With r²SCAN, with a core hole, we obtain for NiLaGe (space group P-6m2, #187) (element: Ni) an average Ni 2p3/2 core-electron binding energy (CEBE) in the core-hole approach of 852.07 eV and a ΔE_B of Ni 2p3/2 (max − min over sites) of 0.00 eV.